Calculated properties

A substitutional Sb dopant in rhombohedral Bi (1/32 substitution) was studied in LAK (remark: doubtful: it includes the strain energy of another functional's geometry), where its substitution energy equals 0.06 eV. A neutral In self-interstitial in In4Ga2AlP7 (space group Cm) (42-atom supercell, elemental reference states) was studied in r2SCAN (remark: doubtful), where its defect formation enthalpy ΔH_f equals 4.42 eV. Within r2SCAN, the (10-10) surface of Nb6FeAs2 (space group P-62m) (slab thickness = 12.2 Å) is found to have a work function of 4.12 eV. A Mg dopant on an In site in ScIr2In (space group Fm-3m) (1/8 substitution) was studied in r²SCAN+SOC (remark: doubtful: it includes the strain energy of another functional's geometry), where its substitution energy equals -0.44 eV. A Pt dopant on a Ni site in Heusler LiNi2Ge (1/16 substitution) was studied in r²SCAN+rVV10, where its density of electronic states g(E) within roughly 0.4 eV on either side of the Fermi level equals 0.566 states/eV per atom. Within PET-OMat-S (machine-learned potential), ordered In0.8Ga0.2As0.4Sb0.6 (space group Imm2) is found to have a volume per atom of 32.4 Å³ per atom. Co substituting for Si (site 2 of 2) in alpha-SrSiO3 (space group C2/c) (1 in 6) was studied in HSE06 (remark: doubtful), where its theoretical widest DOS gap near the Fermi level E_F equals 2.575 eV. Within MS1, Hf3Te (space group I-4) (remark: doubtful: it includes the strain energy of another functional's geometry) is found to have a formation energy per atom of -0.40 eV/atom.